First-principles data

When Ca2CuIrO6 (space group C2/m) is calculated with r2SCAN, the cohesion energy calculated with SO coupling is 4.96 eV atom⁻¹.
When Tl2CuUBr8 (space group P2/m) is calculated with r2SCAN+U, the volume per atom is 37.3 Å³/atom.
We ran r2SCAN on L10 PdPt (space group P4/mmm) and found that its ΔEf is -0.03 eV atom⁻¹.
We ran r2SCAN shifted to the HSE06 gap on MgAl2B28 (space group Cm) and found that its calculated absorption threshold measured from the band-gap energy is 0.76 eV, its direct-transition absorption onset at α = 10 × 10⁴ cm⁻¹ is 2.12 eV, its α_dir(589 nm) is 9.1 per μm and its ideal solar cell efficiency for a 0.5 μm thick absorber with direct absorption only is 14.2 %.